| Compound | Symmetry | System | Theory | Remark | Result |
|---|---|---|---|---|---|
| ordered PbHf0.5Ti0.5O3 | Imm2 | - | PBEsol | - | calculated VBM–CBM gap 1.55 eV |
| Ti3TaMoAl | I4/mmm | - | EAM (force field) | doubtful: it relaxed to a cell whose proportions differ from the given one's by over 8% | volume 17.3 Å^3/atom |
| Zn3Pt | I4/mmm | - | PBEsol | - | basal-plane resistivity due to electron-phonon scattering at 300 K 8.250 μΩ·cm; c-axis electron-phonon resistivity at 300 K 14.71 μΩ·cm; EPC constant λ 0.342; electron mean free path (EMFP) at 300 K 12.61 nm |
| CdSnSe2 | Pmmn | - | optPBE-vdW | - | formation enthalpy -0.42 eV per atom |
| PbSnMg2S2Se2 | Cm | - | optB88-vdW | - | reciprocal of the direction-averaged inverse hole effective mass 0.493 m₀; mixing enthalpy with respect to C2/m MgPbSSe and C2/m MgSnSSe 0.246 meV atom⁻¹ |
| aluminium niobate | P21/c | - | SevenNet-0 (machine-learned potential) | without LO-TO splitting | highest optical phonon frequency at Γ 814 cm^-1 |
| MgSr | Pmma | - | PBEsol | - | volume 35.2 Å^3/atom |
| ordered CsLiSe0.5Te0.5 | P4mm | - | PET-OMAD-S (machine-learned potential) | - | volume 30.8 Å^3/atom |
| L12 PtPd3 | Pm-3m | -3% biaxial strain in the (001) plane | PBEsol+DMFT | - | largest local d moment surviving at long times in the paramagnet 0.093 μ_B; max. d-shell μ_inst 0.745 μ_B; quasiparticle mass enhancement 1/Z 1.114 |
| Mg2BeBN3 | P63/mmc | - | HSE06 | - | calculated lowest direct bandgap 4.268 eV |
| ordered TaTiGe0.5Si0.5 | P4mm | +2.25% shear strain between [110] and [001] | r2SCAN | - | mean nearest-neighbor separation 2.607 Å; shortest Si–neighbor distance in the first coordination shell 2.597 Å; largest Si–ligand distance in the first coordination shell 2.660 Å |
| Ni3Ca2 | P-3m1 | on the lattice of Sr2Ni3 | WC | - | calculated VBM–CBM gap 0.00 eV |
| PdLuSi | P63/mmc | - | N12 | - | incompressibility 131 GPa |
| Bi2ZnCaBa | Cmc21 | +1% biaxial strain in the (001) plane | r2SCAN | - | calculated lowest direct bandgap 0.423 eV |
| TiVGe | Ima2 | - | MACE-MPA-0 (machine-learned potential) | - | lowest zone-centre optic mode frequency (negative when imaginary) 96.64 cm^-1 |
| Ni2RhCo3Al2 | Fmmm | - | r2SCAN | doubtful: the cell isn't fully relaxed | total magnetic moment per atom 0.79 μB per atom |
| In2Ga2P2SbAs | P2 | - | PET-OMAD-S (machine-learned potential) | - | volume 25.4 Å^3/atom |
| In3Ti | I4/mmm | - | HSE12s | - | stiffness matrix element C13 45.12 GPa; stiffness matrix element C33 142.1 GPa; stiffness matrix element C44 41.68 GPa; Hill-averaged Poisson ratio 0.274; speed of sound (longitudinal, polycrystalline) 4.306 km/s; transverse wave speed cT in a polycrystalline solid 2.403 km/s |
| Cu2Ag | Immm | - | WC | doubtful: it includes the strain energy of another functional's geometry | formation enthalpy 0.10 eV per atom |
| Pd3Mo | R-3m | +4.5% shear strain between [1-100] and [11-20] | LDA | - | electronic DOS in a window of about ±0.2 eV centered on the Fermi energy 0.971 states/eV per atom; average band velocity magnitude at EF 4.087 10⁵ m/s; strain energy 4.868 meV atom⁻¹; stress in shear 2.408 GPa |
| Ru3Ti2Zr | P4/mmm | - | HSE06 | - | volume 15.2 Å^3/atom |
| Sn3SbO4F3 | R3 | - | SevenNet-0 (machine-learned potential) | - | incompressibility 8 GPa |
| Zr2Hf | P6/mmm | -1% biaxial strain in the (0001) plane | HSE06 | - | volume 22.4 Å^3/atom |
| Si5CGe4 | I-4m2 | +3.6% shear strain between [110] and [001] | r2SCAN | - | lowest zone-centre optic mode frequency (negative when imaginary) 84.66 cm^-1 |